First-principles data

We ran r²SCAN on an O atom (neighbours Zn at 1.95 Å (which has 5 O), In at 2.10 Å (6 O), In at 2.20 Å (5 O), In at 2.36 Å (6 O); 2.47 Å from the defect) at interstitial H (charge -1; as H on metal; nearest metals Zn at 2.0 Å, In at 2.0 Å, Zn at 2.0 Å, Zn at 2.3 Å and Zn at 3.1 Å) in indium zinc oxide (amorphous, 2 In per 1 Zn) (remark: such values missed their lab check; a learned potential made the glass; it may ionize in a larger cell; usually not the lowest form at this charge) and found that its electric quadrupole coupling constant C_Q of the O-17 nucleus is 2.33 MHz and its η (EFG) is 0.80.